Relaxed structures from a DFT study of these cases:
- solid Fe(C14H14O) (C14H14O has SMILES CC(CC([O-])=C1C=CC=C1)c1cc[cH-]c1); molecular crystal
- gaseous Fe(C14H14O) (C14H14O has SMILES CC(CC([O-])=C1C=CC=C1)c1cc[cH-]c1)

They can include metastable forms, forms that only their symmetry keeps from distorting, and reference structures, such as a clean host or a free molecule. Many lattices were held, and may come from another functional.

The crystal (Fe(C14H14O)), relaxed in rev-vdW-DF2 with the lattice free:
{"group": "P2_12_12_1", "cell": {"a": 5.696, "b": 13.532, "c": 13.648}, "sites": [["C", "4a", 0.004, 0.0599, 0.3566], ["C", "4a", 0.0165, 0.1198, 0.5164], ["C", "4a", 0.0424, 0.8483, 0.4934], ["C", "4a", 0.0702, 0.493, 0.2227], ["C", "4a", 0.0867, 0.1124, 0.9359], ["C", "4a", 0.0916, 0.0924, 0.0391], ["C", "4a", 0.1094, 0.921, 0.237], ["C", "4a", 0.1145, 0.8273, 0.3027], ["C", "4a", 0.1314, 0.5742, 0.0549], ["C", "4a", 0.1785, 0.8836, 0.5747], ["C", "4a", 0.1865, 0.8516, 0.4069], ["C", "4a", 0.2211, 0.2501, 0.7579], ["C", "4a", 0.2375, 0.0987, 0.3743], ["C", "4a", 0.2418, 0.1365, 0.4723], ["Fe", "4a", 0.1596, 0.9885, 0.4667], ["H", "4a", 0.0327, 0.6361, 0.9082], ["H", "4a", 0.0386, 0.2227, 0.757], ["H", "4a", 0.0538, 0.5629, 0.4179], ["H", "4a", 0.0565, 0.9002, 0.1621], ["H", "4a", 0.0594, 0.5987, 0.6137], ["H", "4a", 0.0658, 0.2966, 0.1952], ["H", "4a", 0.1073, 0.829, 0.0074], ["H", "4a", 0.1147, 0.9033, 0.8236], ["H", "4a", 0.1157, 0.8927, 0.6494], ["H", "4a", 0.1401, 0.3244, 0.0042], ["H", "4a", 0.1883, 0.45, 0.5442], ["H", "4a", 0.2129, 0.0466, 0.7346], ["H", "4a", 0.2253, 0.3193, 0.8004], ["H", "4a", 0.2269, 0.7323, 0.1822], ["O", "4a", 0.2209, 0.5128, 0.7485]]}

A free molecule (14 C, 1 Fe, 14 H and 1 O atoms), relaxed in rev-vdW-DF2:
30
pbc="F F F"
H 2.752 -2.043 -0.167
H 2.918 -2.09 -1.94
H 1.734 -3.146 -1.123
H 2.255 0.547 -0.276
H 2.524 0.422 -2.045
H 0.625 -1.174 -2.219
H -0.936 2.185 2.867
H -3.079 2.129 1.213
H -1.156 -1.224 2.985
H -3.076 -1.371 1.071
H 1.301 1.94 1.369
H -2.161 1.873 -1.338
H 1.246 -1.068 1.753
H -1.84 -1.314 -1.35
O 0.358 1.639 -2.704
C 0.673 1.383 -1.541
C 2.196 -2.147 -1.112
C 1.768 0.36 -1.248
C 1.128 -1.054 -1.243
C -0.904 2.104 1.783
C -2.037 2.08 0.906
C -0.99 -1.242 1.91
C -2.003 -1.32 0.9
C 0.281 1.971 0.991
C -1.562 1.957 -0.434
C 0.283 -1.167 1.255
C -1.351 -1.297 -0.377
C -0.122 1.877 -0.396
C 0.068 -1.189 -0.167
Fe -0.892 0.38 0.677
